compound	functional	remark	ΔH‡(298 K) relative to separated reactants on the singlet surface [kJ mol⁻¹]
vapor-phase protonolysis of Sb(N(CH3)2)3 with CH3OH, yielding Sb(N(CH3)2)2(CH3O) + HN(CH3)2	r2SCAN-D4//ωB97X-D3(BJ)	the same calculation in ωB97M-V missed its lab check on activation energies	-3.8
gas-phase protolysis TaH3Cp2 + CH3C(O)OH → TaH2(CH3C(O)O)Cp2 + H2	PW6B95-D3(BJ)//ωB97X-D3(BJ)	the same calculation in ωB97M-V missed its lab check on activation energies; part of the path wasn't followed, so the barrier may be higher	79.4
protonolysis reaction SnHCl(g) + H2(g) → SnH2(g) + HCl(g)	CCSD(T)//ωB97X-D3(BJ)	the same calculation in ωB97M-V missed its lab check on activation energies; the saddle lies below the separated products; its basis overbinds saddles with such heavy atoms, so the barrier is probably too low	111.2
gas-phase ligand exchange Mo((CH3)3CN)2(N(CH3)2)2 + SiH2Cl2 → Mo((CH3)3CN)2(N(CH3)2)Cl + SiH2ClN(CH3)2	PW6B95-D3(BJ)//ωB97X-D3(BJ)	not checked against measurements	-14.3